Simulation summary

| Formula | Symmetry | Case | Method | Share of the heat-carrying phonons' scattering that is by four-phonon collisions at 300 K by the Boltzmann equation in r2SCAN [%] | Free path beyond which half of the heat is carried at 300 K by the Boltzmann equation in r2SCAN [nm] |
|---|---|---|---|---|---|
| Ac$_{6}$IrO$_{12}$ | R$\bar{3}$, No. 148 | temperature: 300 | r2SCAN meta-GGA | 4.7 | 43.0 |
| Y$_{6}$GaTe$_{3}$Se$_{2}$ | C2/m, No. 12 | temperature: 300 | r2SCAN+rVV10 | 10.4 | 30.9 |